Calculated properties

Crystal; Space group; Method; Remark; Energy relative to the ordered Cm structure [meV per atom]
Mg₂Y₂Rh₄SnSi₃; C2/m, monoclinic; r2SCAN+SOC; doubtful: it includes the strain energy of another functional's geometry; 9.432